Task: estimate the optB88-vdW result for an atomically thin sheet of 1T-TaS<sub>2</sub> (1L).
Answer: energy of cleavage 0.5 J/m^2

Q: What does r2SCAN+D3(BJ) give for a sheet of 2H-SnS2 [P-3m1] (4 layers)?
A: The energy of cleavage is 0.3 J/m^2.